At the rev-vdW-DF2 level, NH₂ on acac-precovered Ru(0001) (1.9 acac/nm²) (1.59 nm² cell, acac: acetylacetonate) shows a shortest adsorbate-to-substrate N–Ru bond distance of 2.11 Å and a longest N-H bond length in the adsorbate of 1.03 Å.